Computed values

crystal; system; method; remark; result
amorphous oxide with a metal composition of In:Ga:Zn = 1:4:1; O atom (bonded to 1 In and 2 Ga at 1.82 to 2.10 Å), no defects, quench #6; HSE06 on r²SCAN geometries; "such values missed their lab check; a learned potential made the glass"; quadrupole coupling C_Q of ¹⁷O 5.84 MHz
melt-quenched amorphous InGaZnO4 (quench rate 3 K/ps); "O atom (bonded to 2 In and 1 Ga; 3.90 Å from the defect) at interstitial H (charge -1; as H on metal; nearest metals In at 1.8 Å, Zn at 2.5 Å, Ga at 2.9 Å, In at 3.1 Å and Ga at 3.1 Å)"; DFT (r2SCAN); "such values missed their lab check; a learned potential made the glass; usually not the lowest form at this charge; includes a lasting rearrangement of the glass"; "quadrupole coupling C_Q of ¹⁷O 4.10 MHz; field-gradient asymmetry η 0.39"
amorphous Ga-Zn oxide (Ga:Zn = 2:1); "O atom (neighbours Ga at 1.85 Å (which has 4 O), Zn at 1.87 Å (4 O), Zn at 1.95 Å (4 O); 3.83 Å from the defect) at an O vacancy with one H 4.1 Å away (charge -1; as H on metal; the missing O was bonded to 2 Ga and 1 Zn; the metals nearest to the vacant site are Zn at 1.3 Å, Ga at 1.4 Å, Ga at 2.5 Å, Ga at 3.3 Å and Ga at 3.7 Å)"; HSE06 on r²SCAN geometries; "such values missed their lab check; a learned potential made the glass; metals trap two of the electrons; includes a lasting rearrangement of the glass"; "quadrupole coupling C_Q of ¹⁷O 5.04 MHz; field-gradient asymmetry η 0.18"
amorphous oxide with a metal composition of In:Ga:Zn = 2:3:1; "O atom (bonded to 1 In and 2 Ga; 3.84 Å from the defect) at interstitial H (charge -1; as a hydroxyl; nearest metals Zn at 2.2 Å, In at 2.4 Å, In at 2.6 Å, In at 2.8 Å and Ga at 3.3 Å)"; LAK on r²SCAN geometries; "such values missed their lab check; a learned potential made the glass; metals trap two of the electrons, and in HSE06 such forms are almost never as stable as charge +1"; quadrupole coupling C_Q of ¹⁷O 5.07 MHz
amorphous In-Ga oxide (In:Ga = 2:1); O atom (bonded to 1 In and 2 Ga at 1.84 to 2.07 Å), defect-free, quenched sample 6; DFT (r2SCAN); "such values missed their lab check; a learned potential made the glass"; "quadrupole coupling C_Q of ¹⁷O 4.01 MHz; field-gradient asymmetry η 0.50"
amorphous In-Zn oxide (In:Zn = 2:1); "O atom (bonded to 4 In; 3.77 Å from the defect) at an O vacancy holding one H (charge +1; as H on metal; the missing O was bonded to 1 In and 2 Zn; nearest metals Zn at 1.9 Å, In at 1.9 Å, Zn at 2.4 Å, In at 3.4 Å and In at 3.5 Å)"; LAK on r²SCAN geometries; "such values missed their lab check; a learned potential made the glass"; quadrupole coupling C_Q of ¹⁷O -2.46 MHz
amorphous oxide with a metal composition of In:Ga:Zn = 1:2:1; "O atom (bonded to 1 In and 2 Ga; 3.44 Å from the defect) at an O vacancy holding one H (charge -1; as H on metal; the missing O was bonded to 1 In, 1 Ga and 1 Zn; nearest metals Zn at 1.7 Å, Ga at 1.9 Å, In at 2.6 Å, Ga at 3.0 Å and Ga at 3.4 Å)"; HSE06 on r²SCAN geometries; "such values missed their lab check; a learned potential made the glass; it may ionize in a larger cell; metals trap two of the electrons, and in HSE06 such forms are almost never as stable as charge +1"; quadrupole coupling C_Q of ¹⁷O 5.34 MHz
amorphous In-Zn oxide (In:Zn = 1:2); "O atom (bonded to 2 In and 2 Zn; 2.84 Å from the defect) at an O vacancy holding one H (charge -1; as H on metal; the missing O was bonded to 2 In and 2 Zn; nearest metals Zn at 1.9 Å, In at 2.1 Å, Zn at 2.4 Å, In at 2.5 Å and Zn at 2.9 Å)"; HSE06 on r²SCAN geometries; "such values missed their lab check; a learned potential made the glass; it may ionize in a larger cell; metals trap two of the electrons, and in HSE06 such forms are almost never as stable as charge +1; includes a lasting rearrangement of the glass"; quadrupole coupling C_Q of ¹⁷O -2.17 MHz
amorphous Ga-Zn oxide (Ga:Zn = 1:1); "O atom (bonded to 1 Ga and 3 Zn; 3.99 Å from the defect) at interstitial H (charge +1; as a hydroxyl; nearest metals Zn at 2.4 Å, Ga at 2.4 Å, Zn at 2.4 Å, Ga at 2.6 Å and Zn at 3.0 Å)"; DFT (r2SCAN); "such values missed their lab check; a learned potential made the glass"; "quadrupole coupling C_Q of ¹⁷O 3.93 MHz; field-gradient asymmetry η 0.20"
amorphous oxide with a metal composition of In:Ga:Zn = 1:1:2; "O atom (bonded to 2 Ga and 1 Zn; 1.67 Å from the defect) at interstitial H (charge -1; as a hydroxyl; nearest metals Zn at 2.4 Å, Zn at 2.5 Å, Zn at 2.5 Å, Ga at 2.5 Å and Zn at 2.9 Å)"; HSE06 on r²SCAN geometries; "such values missed their lab check; a learned potential made the glass; it may ionize in a larger cell; metals trap two of the electrons, and in HSE06 such forms are almost never as stable as charge +1"; quadrupole coupling C_Q of ¹⁷O 4.62 MHz
amorphous oxide with a metal composition of In:Ga:Zn = 5:1:6; O atom (bonded to 2 In and 1 Zn at 1.91 to 2.12 Å), no defects, quench #7; HSE06 on r²SCAN geometries; "such values missed their lab check; a learned potential made the glass"; quadrupole coupling C_Q of ¹⁷O 5.55 MHz
amorphous indium zinc oxide with an atomic In:Zn ratio of 1:1; "O atom (neighbours Zn at 2.02 Å (which has 4 O), In at 2.12 Å (5 O), In at 2.16 Å (5 O), Zn at 2.26 Å (4 O); 1.61 Å from the defect) at an O vacancy (charge +2; the missing O was bonded to 2 In and 2 Zn; nearest metals Zn at 2.1 Å, Zn at 2.2 Å, In at 2.3 Å, In at 2.8 Å and In at 3.3 Å)"; DFT (r2SCAN); "such values missed their lab check; a learned potential made the glass; the sign means little, as η is near 1"; "quadrupole coupling C_Q of ¹⁷O -2.98 MHz; field-gradient asymmetry η 0.93"
amorphous oxide with a metal composition of In:Ga:Zn = 10:1:1; O atom (bonded to 3 In and 1 Ga at 1.86 to 2.41 Å), no defects, quench #5; HSE06 on r²SCAN geometries; "such values missed their lab check; a learned potential made the glass"; quadrupole coupling C_Q of ¹⁷O 4.01 MHz
amorphous indium gallium oxide with an atomic In:Ga ratio of 3:1; "O atom (bonded to 4 In; 3.88 Å from the defect) at interstitial H (charge -1; as a hydroxyl; nearest metals In at 2.4 Å, Ga at 2.6 Å, In at 2.6 Å, In at 2.7 Å and In at 2.8 Å)"; DFT (r2SCAN); "such values missed their lab check; a learned potential made the glass; it may ionize in a larger cell; metals trap two of the electrons, and in HSE06 such forms are almost never as stable as charge +1"; "quadrupole coupling C_Q of ¹⁷O -2.20 MHz; field-gradient asymmetry η 0.70"
amorphous oxide with a metal composition of In:Ga:Zn = 2:1:2; "O atom (neighbours Ga at 1.88 Å (which has 4 O), In at 2.06 Å (5 O), In at 2.30 Å (6 O); 2.24 Å from the defect) at an O vacancy (charge +2; the missing O was bonded to 2 In and 1 Ga; nearest metals Ga at 2.0 Å, In at 2.2 Å, In at 2.5 Å, Ga at 3.3 Å and Zn at 3.6 Å)"; DFT (r2SCAN); "such values missed their lab check; a learned potential made the glass; includes a lasting rearrangement of the glass"; "quadrupole coupling C_Q of ¹⁷O 2.63 MHz; field-gradient asymmetry η 0.24"
amorphous oxide with a metal composition of In:Ga:Zn = 3:1:1; O atom (bonded to 3 In and 1 Zn at 2.02 to 2.26 Å), no defects, quench #7; HSE06 on r²SCAN geometries; "such values missed their lab check; a learned potential made the glass"; quadrupole coupling C_Q of ¹⁷O 2.32 MHz
amorphous In-Zn oxide (In:Zn = 1:3); "O atom (bonded to 4 Zn; 3.40 Å from the defect) at an O vacancy (charge +2; the missing O was bonded to 4 Zn; nearest metals Zn at 1.9 Å, Zn at 2.1 Å, Zn at 2.4 Å, Zn at 2.9 Å and Zn at 2.9 Å)"; DFT (r2SCAN); "such values missed their lab check; a learned potential made the glass"; "quadrupole coupling C_Q of ¹⁷O 1.84 MHz; field-gradient asymmetry η 0.32"
amorphous gallium zinc oxide with an atomic Ga:Zn ratio of 1:2; "O atom (bonded to 1 Ga and 3 Zn; 3.72 Å from the defect) at an O vacancy (charge +2; the missing O was bonded to 1 Ga and 2 Zn; nearest metals Zn at 1.8 Å, Ga at 1.9 Å, Zn at 2.2 Å, Ga at 3.1 Å and Zn at 3.4 Å)"; HSE06 on r²SCAN geometries; "such values missed their lab check; a learned potential made the glass; includes a lasting rearrangement of the glass"; quadrupole coupling C_Q of ¹⁷O 2.74 MHz
amorphous indium gallium oxide with an atomic In:Ga ratio of 1:1; "O atom (bonded to 3 Ga; 3.28 Å from the defect) at interstitial H (charge -1; as a hydroxyl; nearest metals Ga at 2.4 Å, In at 2.5 Å, In at 2.6 Å, Ga at 3.1 Å and In at 3.2 Å)"; DFT (r2SCAN); "such values missed their lab check; a learned potential made the glass; metals trap two of the electrons, and in HSE06 such forms are almost never as stable as charge +1; includes a lasting rearrangement of the glass"; "quadrupole coupling C_Q of ¹⁷O 4.90 MHz; field-gradient asymmetry η 0.26"
amorphous Ga-Zn oxide (Ga:Zn = 5:1); "O atom (bonded to 3 Ga; 3.43 Å from the defect) at an O vacancy (charge +2; the missing O was bonded to 3 Ga; nearest metals Ga at 2.3 Å, Ga at 2.3 Å, Ga at 2.9 Å, Ga at 3.0 Å and Zn at 3.3 Å)"; HSE06 on r²SCAN geometries; "such values missed their lab check; a learned potential made the glass; includes a lasting rearrangement of the glass"; quadrupole coupling C_Q of ¹⁷O 6.83 MHz
amorphous In-Zn oxide (In:Zn = 1:5); "O atom (bonded to 4 Zn; 3.09 Å from the defect) at an O vacancy with one H 3.5 Å away (charge -1; as H on metal; the missing O was bonded to 1 In and 3 Zn; the metals nearest to the vacant site are In at 1.6 Å, Zn at 1.9 Å, Zn at 2.6 Å, Zn at 2.6 Å and Zn at 3.0 Å)"; HSE06 on r²SCAN geometries; "such values missed their lab check; a learned potential made the glass; metals trap two of the electrons, and in HSE06 such forms are almost never as stable as charge +1; includes a lasting rearrangement of the glass"; quadrupole coupling C_Q of ¹⁷O 2.73 MHz
amorphous In-Ga oxide (In:Ga = 1:5); "O atom (bonded to 1 In and 2 Ga; 3.13 Å from the defect) at an O vacancy holding one H (charge -1; as H on metal; the missing O was bonded to 1 In and 2 Ga; nearest metals Ga at 1.3 Å, Ga at 2.0 Å, In at 2.2 Å, Ga at 3.5 Å and Ga at 3.6 Å)"; HSE06 on r²SCAN geometries; "such values missed their lab check; a learned potential made the glass; metals trap two of the electrons, and in HSE06 such forms are almost never as stable as charge +1"; quadrupole coupling C_Q of ¹⁷O 6.41 MHz
amorphous form of In2O3; "O atom (bonded to 4 In; 3.50 Å from the defect) at an O vacancy (charge 0; the missing O was bonded to 4 In; nearest metals In at 1.9 Å, In at 2.0 Å, In at 2.4 Å, In at 2.5 Å and In at 3.6 Å)"; DFT (r2SCAN); "such values missed their lab check; a learned potential made the glass; it may ionize in a larger cell"; "quadrupole coupling C_Q of ¹⁷O -2.85 MHz; field-gradient asymmetry η 0.66"
amorphous oxide with a metal composition of In:Ga:Zn = 4:2:3; "O atom (bonded to 3 Ga; to 3 Ga and 1 Zn without the defect; 3.80 Å from the defect) at interstitial H (charge -1; as a hydroxyl; nearest metals Zn at 2.4 Å, In at 2.7 Å, In at 2.8 Å, In at 2.8 Å and Ga at 3.4 Å)"; LAK on r²SCAN geometries; "such values missed their lab check; a learned potential made the glass; it may ionize in a larger cell; metals trap two of the electrons, and in HSE06 such forms are almost never as stable as charge +1; includes a lasting rearrangement of the glass"; quadrupole coupling C_Q of ¹⁷O 3.96 MHz